{"formula": "ordered Ga₀.₅Al₀.₅P", "sg": "P4̄m2", "case": "on the lattice of GaAlAs2", "xc": "PBEsol", "lowest zone-centre optic mode frequency (negative when imaginary) [cm⁻¹]": 130.4, "average high-frequency dielectric constant": 10.24}
{"formula": "zincblende GaN", "case": "+2.4% biaxial strain in the (110) plane", "xc": "PBEsol", "lowest zone-centre optic mode frequency (negative when imaginary) [cm⁻¹]": 489.5}
{"formula": "MnPtNi", "sg": "P3m1", "xc": "MACE-MPA-0 (machine-learned potential)", "remark": "not the ground state", "lowest zone-centre optic mode frequency (negative when imaginary) [cm⁻¹]": 79.75}
{"formula": "BaFeSn₂O₆", "sg": "P4/mmm", "xc": "MACE-MPA-0 (machine-learned potential)", "lowest zone-centre optic mode frequency (negative when imaginary) [cm⁻¹]": -206.9}
{"formula": "Ag₂SnF₆", "sg": "P3̄1m", "xc": "SevenNet-0 (machine-learned potential)", "lowest zone-centre optic mode frequency (negative when imaginary) [cm⁻¹]": 26.10}
{"formula": "TiFe", "sg": "Pm3̄m", "case": "+3.6% biaxial strain in the (001) plane, other dimensions held", "xc": "r2SCAN", "lowest zone-centre optic mode frequency (negative when imaginary) [cm⁻¹]": 221.6}
{"formula": "Cs₃AgO", "sg": "P6₃/mmc", "case": "-3% biaxial strain in the (10-10) plane", "xc": "PBEsol", "lowest zone-centre optic mode frequency (negative when imaginary) [cm⁻¹]": 20.33, "average high-frequency dielectric constant": 5.727, "zero-frequency electronic refractive index (directional average)": 2.393}
{"formula": "MgCdZn₂Se₄", "sg": "Pm", "xc": "PET-OMAD-S+D3(BJ) (machine-learned potential)", "lowest zone-centre optic mode frequency (negative when imaginary) [cm⁻¹]": 32.68}